| Crystal | Case | Method | Closest-contact distance between adsorbate C and surface Cl atoms not bonded to each other [Å] |
|---|---|---|---|
| pyridine adsorbed on Cu(100), with half a layer of Cl in fourfold hollows (c(2×2)) | molecularly adsorbed at 0.99 per nm² | r²SCAN+rVV10 | 3.37 |